Computed values

Calculations on La3Hf2N6 [I4/mmm] with r2SCAN yield an electric field gradient V_zz at Hf of 36.9 ×10²¹ V/m², an EFG asymmetry parameter η at the Hf site of 0.00, a magnitude of C_Q(Hf) of 3006 MHz and a highest NQR transition frequency for Hf of 644 MHz.

Calculations on Mg2Ag4ZnGa2 [C2/m] with r2SCAN yield an electric field gradient V_zz at Mg of -0.25 ×10²¹ V/m², an EFG asymmetry parameter η at the Mg site of 0.21, a magnitude of C_Q(Mg) of 1.21 MHz, a highest NQR transition frequency for Mg of 0.359 MHz, an electric field gradient V_zz at Zn of -4.08 ×10²¹ V/m² and an EFG asymmetry parameter η at the Zn site of 0.14.

Calculations on Ca4ScZn5 [P4/mmm] with r2SCAN yield an electric field gradient V_zz at Sc of 2.29 ×10²¹ V/m², an EFG asymmetry parameter η at the Sc site of 0.00, a magnitude of C_Q(Sc) of 12.2 MHz and a highest NQR transition frequency for Sc of 2.61 MHz.

Calculations on NiInS2 [Cc] with r2SCAN yield an electric field gradient V_zz at Ni of 13.0 ×10²¹ V/m², an EFG asymmetry parameter η at the Ni site of 0.28, a magnitude of C_Q(Ni) of 50.9 MHz, a highest NQR transition frequency for Ni of 25.8 MHz, an electric field gradient V_zz at In of -1.61 ×10²¹ V/m² and an EFG asymmetry parameter η at the In site of 0.94.

With r2SCAN+rVV10, we obtain for Zn2Sn2SbAs3 [C2] an electric field gradient V_zz at Sb of -27.0 ×10²¹ V/m², an EFG asymmetry parameter η at the Sb site of 0.59, a magnitude of C_Q(Sb) of 355 MHz and a highest NQR transition frequency for Sb of 100 MHz.

Calculations on Pd3Au2Sn2 [C2/m] with r2SCAN yield an electric field gradient V_zz at Sn of 9.19 ×10²¹ V/m² and an EFG asymmetry parameter η at the Sn site of 0.10.

With r2SCAN, we obtain for Ca2Cu4GeP3 [P-4m2] an electric field gradient V_zz at Ca of 1.11 ×10²¹ V/m², an EFG asymmetry parameter η at the Ca site of 0.43, a magnitude of C_Q(Ca) of 1.09 MHz, a highest NQR transition frequency for Ca of 0.230 MHz, an electric field gradient V_zz at Ge of -18.6 ×10²¹ V/m² and an EFG asymmetry parameter η at the Ge site of 0.00.

With r2SCAN, we obtain for ScNi4Ga2Al [R-3m] an electric field gradient V_zz at Sc of -0.90 ×10²¹ V/m², an EFG asymmetry parameter η at the Sc site of 0.00, a magnitude of C_Q(Sc) of 4.77 MHz, a highest NQR transition frequency for Sc of 1.02 MHz, an electric field gradient V_zz at Ga of 1.54 ×10²¹ V/m² and an EFG asymmetry parameter η at the Ga site of 0.00.

Calculations on Rb12KO7 [R-3] with r2SCAN+rVV10 yield an electric field gradient V_zz at K of -0.14 ×10²¹ V/m², an EFG asymmetry parameter η at the K site of 0.00, a magnitude of C_Q(K) of 0.202 MHz and a highest NQR transition frequency for K of 0.101 MHz.

Calculations on CrMn2ZnN [P4/mmm] with r2SCAN yield an electric field gradient V_zz at Cr of -8.55 ×10²¹ V/m², an EFG asymmetry parameter η at the Cr site of 0.00, a magnitude of C_Q(Cr) of 31.0 MHz, a highest NQR transition frequency for Cr of 15.5 MHz, an electric field gradient V_zz at Mn of -6.21 ×10²¹ V/m² and an EFG asymmetry parameter η at the Mn site of 0.28.

Calculations on Y2Cu3AuGe4 [P-4m2] with r2SCAN yield an electric field gradient V_zz at Y of 2.54 ×10²¹ V/m² and an EFG asymmetry parameter η at the Y site of 0.29.

With r2SCAN, we obtain for RuSbAs [P21/c] an electric field gradient V_zz at Ru of 14.2 ×10²¹ V/m², an EFG asymmetry parameter η at the Ru site of 0.82, a magnitude of C_Q(Ru) of 158 MHz, a highest NQR transition frequency for Ru of 43.0 MHz, an electric field gradient V_zz at Sb of -28.1 ×10²¹ V/m² and an EFG asymmetry parameter η at the Sb site of 0.64.

With r2SCAN, we obtain for CaYNi4P4 [P4/mmm] an electric field gradient V_zz at Ni of 1.21 ×10²¹ V/m², an EFG asymmetry parameter η at the Ni site of 0.71, a magnitude of C_Q(Ni) of 4.74 MHz and a highest NQR transition frequency for Ni of 2.56 MHz.

With r2SCAN+rVV10, we obtain for Cu2CdGeTe4 [I-42m] an electric field gradient V_zz at Ge of -0.188 ×10²¹ V/m², an EFG asymmetry parameter η at the Ge site of 0.00, a magnitude of C_Q(Ge) of 0.892 MHz, a highest NQR transition frequency for Ge of 0.149 MHz, an electric field gradient V_zz at Te of 42.4 ×10²¹ V/m² and an EFG asymmetry parameter η at the Te site of 0.30.

Calculations on RbTlSb [C2/m] with r2SCAN+rVV10 yield an electric field gradient V_zz at Rb of 2.14 ×10²¹ V/m², an EFG asymmetry parameter η at the Rb site of 0.09, a magnitude of C_Q(Rb) of 6.92 MHz, a highest NQR transition frequency for Rb of 3.46 MHz, an electric field gradient V_zz at Tl of 7.26 ×10²¹ V/m² and an EFG asymmetry parameter η at the Tl site of 0.19.

Calculations on BaAgAs [P-6m2] with r2SCAN+rVV10 yield an electric field gradient V_zz at Ba of -5.31 ×10²¹ V/m², an EFG asymmetry parameter η at the Ba site of 0.00, a magnitude of C_Q(Ba) of 30.3 MHz, a highest NQR transition frequency for Ba of 15.1 MHz, an electric field gradient V_zz at Ag of 22.2 ×10²¹ V/m² and an EFG asymmetry parameter η at the Ag site of 0.00.

With r2SCAN, we obtain for Cs3ScF6 [P4/mnc] an electric field gradient V_zz at Sc of 0.48 ×10²¹ V/m², an EFG asymmetry parameter η at the Sc site of 0.00, a magnitude of C_Q(Sc) of 2.57 MHz and a highest NQR transition frequency for Sc of 0.551 MHz.

With r2SCAN, we obtain for CaNiZn [Pnma] an electric field gradient V_zz at Ca of 0.76 ×10²¹ V/m², an EFG asymmetry parameter η at the Ca site of 0.93, a magnitude of C_Q(Ca) of 0.747 MHz, a highest NQR transition frequency for Ca of 0.145 MHz, an electric field gradient V_zz at Ni of 1.70 ×10²¹ V/m² and an EFG asymmetry parameter η at the Ni site of 0.60.

With r2SCAN, we obtain for V2Rh3Ge [Cmmm] an electric field gradient V_zz at Ge of 4.27 ×10²¹ V/m², an EFG asymmetry parameter η at the Ge site of 0.15, a magnitude of C_Q(Ge) of 20.2 MHz and a highest NQR transition frequency for Ge of 3.37 MHz.

With r2SCAN, we obtain for La2BiCuS5 [Pnma] an electric field gradient V_zz at Bi of 2.16 ×10²¹ V/m², an EFG asymmetry parameter η at the Bi site of 0.96, a magnitude of C_Q(Bi) of 22.0 MHz, a highest NQR transition frequency for Bi of 3.38 MHz, an electric field gradient V_zz at Cu of 2.31 ×10²¹ V/m² and an EFG asymmetry parameter η at the Cu site of 0.84.

With r2SCAN+rVV10, we obtain for Rb2MgGeTe4 [I-42m] an electric field gradient V_zz at Te of 54.9 ×10²¹ V/m² and an EFG asymmetry parameter η at the Te site of 0.29.

With r2SCAN, we obtain for YMg2Rh [Cmcm] an electric field gradient V_zz at Y of 7.39 ×10²¹ V/m², an EFG asymmetry parameter η at the Y site of 0.61, an electric field gradient V_zz at Mg of -1.19 ×10²¹ V/m², an EFG asymmetry parameter η at the Mg site of 0.89, a magnitude of C_Q(Mg) of 5.72 MHz and a highest NQR transition frequency for Mg of 1.54 MHz.

Calculations on ZrTa4Mo5 [P4/mmm] with r2SCAN yield an electric field gradient V_zz at Zr of -2.93 ×10²¹ V/m², an EFG asymmetry parameter η at the Zr site of 0.00, a magnitude of C_Q(Zr) of 12.4 MHz and a highest NQR transition frequency for Zr of 3.73 MHz.

With r2SCAN, we obtain for V4W4Mo [I4/mmm] an electric field gradient V_zz at V of -0.23 ×10²¹ V/m², an EFG asymmetry parameter η at the V site of 1, a magnitude of C_Q(V) of 0.294 MHz, a highest NQR transition frequency for V of 0.056 MHz, an electric field gradient V_zz at W of -3.40 ×10²¹ V/m² and an EFG asymmetry parameter η at the W site of 0.46.